Si<sub>2</sub>CGe in R3m, under biaxial strain of +1% in the (0001) plane, other dimensions fixed
functional: GFN1-xTB (tight binding)
density of states within about 0.2 eV of the Fermi level: 0.101 states/eV per atom

CSi<sub>3</sub> in P2<sub>1</sub>/m
functional: LDA
density of states within about 0.2 eV of the Fermi level: 0.167 states/eV per atom

TaSe<sub>4</sub> in P4/mcc
functional: PBE
remark: doubtful
density of states within about 0.2 eV of the Fermi level: 0.285 states/eV per atom

Mn<sub>2</sub>As (dimanganese arsenide) in P4/nmm, ferromagnetic (110) sheets with alternating magnetization
functional: PBE+rVV10L
density of states within about 0.2 eV of the Fermi level: 0.657 states/eV per atom
spin polarisation near the Fermi level: 32.51 %
largest spin moment on one atom: 3.037 μB
lab value: Mn2As (tetragonal, P4/nmm): ordered moment = 3.5 μB (for Mn, 290 K, Mn II site)

Ge<sub>2</sub>Al<sub>2</sub>Te<sub>5</sub> in P-3m1, (0001) biaxial strain, ε = -1.2%
functional: rev-vdW-DF2
remark: doubtful
density of states within about 0.2 eV of the Fermi level: 0.128 states/eV per atom

Cd<sub>3</sub>CTe in Pmmm, under 1 GPa
functional: PBE
density of states within about 0.2 eV of the Fermi level: 0.244 states/eV per atom

Hg<sub>2</sub>PF in R3m
functional: r2SCAN+rVV10
density of states within about 0.2 eV of the Fermi level: 0.201 states/eV per atom

η2-AlCu in C2/m, +1.6% axial strain along [100] at fixed cross-section
functional: PBEsol
density of states within about 0.2 eV of the Fermi level: 0.207 states/eV per atom
energy relative to the unstrained cell: 2.140 meV/atom
uniaxial stress, positive in tension: 3.055 GPa